HISS predicts that H interstitial near the o-HfO2(100)/a-SiO2 interface (0.8 Å into the amorphous SiO2 from interface 2, bonded to 1 O at charge +1, bonded to 2 Hf at charge -1) (remark: one site in one model; its depth differs with its charge; the same calculation in HSE06 missed its lab check) has a defect charge transition energy (+1/-1) above the valence band edge of orthorhombic HfO2 of 5.45 eV.